Task: estimate the PET-OMat-S (machine-learned potential) result for TaW<sub>3</sub>Mo (space group Fmm2, #42).
Answer: VRH shear modulus G 111.6 GPa, VRH-averaged elastic modulus E 293.4 GPa, Voigt-Reuss-Hill Poisson ratio ν<sub>VRH</sub> 0.315, longitudinal sound velocity v<sub>l</sub> (polycrystalline) 4.966 km/s, shear sound speed (polycrystalline) 2.583 km/s and θ<sub>D</sub> from elastic constants 338.4 K

Task: estimate the DFT-r2SCAN result for the (11-20) face of CuPt-ordered Ga<sub>2</sub>PAs (space group R3m, #160) (8.0 Å film).
Answer: conduction band minimum below the vacuum level 4.00 eV

Q: What does DFT-r2SCAN give for a neutral In vacancy (site 4 of 5) in In5PAs4 (space group Cm) (30-atom cell)?
A: The average outward displacement of the defect's nearest neighbors is -0.218 Å and the largest host-atom relaxation distance is 0.242 Å.

Task: estimate the HSE06@PBE result for a two-dimensional (2D) nanosheet of Sb<sub>2</sub>Te<sub>3</sub> (space group Pnma, #62) (1 layer).
Answer: conduction band minimum below the vacuum level 3.82 eV

Q: What does MACE-MPA-0 (machine-learned potential) give for neutral antisite B on the S sublattice (site 1 of 4) in BaB<sub>2</sub>S<sub>4</sub> (space group Cc, #9) (28-atom cell, from the pure elements)?
A: The ΔE<sub>f</sub> is 2.71 eV.

Q: What does DFT-PBE give for a slab model of the (110) surface of SnPbS<sub>2</sub> (about 12 Å thick ({100} on the underlying cubic axes), with Mg for the outermost Pb)?
A: The calculated band gap is 1.07 eV.

Task: estimate the DFT-PBE result for the (11-20) surface of HfWN2 (space group P-6m2) (5.9 Å film).
Answer: electronic density of states near the Fermi level (within about 0.2 eV) 0.637 states/eV per atom

Task: estimate the DFT-r2SCAN result for BaSrLa2Cu2B2O10 (space group P4).
Answer: electronic density of states near the Fermi level (within about 0.4 eV) 0.097 states/eV per atom and mixing enthalpy with respect to P4bm BaLaCuBO<sub>5</sub> and P4bm SrLaCuBO<sub>5</sub> 1.737 meV atom⁻¹

Task: estimate the DFT-PBE result for RbKLa<sub>2</sub>Te<sub>4</sub> (space group C2/m, #12).
Answer: lattice parameter a 17.00 Å, length of lattice vector b 4.738 Å, lattice parameter c 8.205 Å, density 4.648 g/cm^3, nearest-neighbor distance averaged over all atoms 3.349 Å and cell angle beta (conventional cell) 99.21 degrees

Q: What does DFT-PBE give for Ag<sub>2</sub>AlGaTe<sub>4</sub> (space group I-4, #82)?
A: The density is 5.417 g/cm^3, the nearest-neighbor distance averaged over all atoms is 2.700 Å, the lattice parameter a is 6.408 Å, the lattice parameter c is 12.29 Å, the average bond length from Al to its 4 closest atoms is 2.662 Å and the average bond length from Ga to its 4 closest atoms is 2.681 Å.

Q: What does PBE+D3 give for a two-dimensional (2D) nanosheet of Al<sub>2</sub>PbGeI<sub>2</sub> (space group P3m1, #156) (1 layer)?
A: The energy of cleavage is 0.29 J m⁻².

Q: What does DFT-PBE give for ilmenite LiNbO<sub>3</sub>?
A: The calculated direct gap E<sub>g</sub>,dir is 3.979 eV.
Experiment gives LiNbO3 (R3c) a smallest direct gap of 3.9 eV (single crystal, 298 K, direct transition).

Q: What does DFT (LDA) give for TiBr<sub>2</sub>Cl<sub>2</sub> (space group C2, #5) (remark: doubtful: it includes the strain energy of another functional's geometry)?
A: The ΔH<sub>f</sub> is -1.65 eV atom⁻¹.

Task: estimate the DFT-PBE result for the (110) surface of Pb3SnSeTe3 (space group P4/mmm) (16.1 Å film).
Answer: ionization energy 4.19 eV

Q: What does DFT (LDA) give for a two-dimensional (2D) nanosheet of SnSeS (space group P1, #1) (1 layer) (remark: doubtful)?
A: The ionization energy is 6.59 eV.

Q: What does revPBE give for GaS (space group P-6m2, #187)?
A: The harmonic average of the effective mass of holes over crystal directions is 0.481 m_0.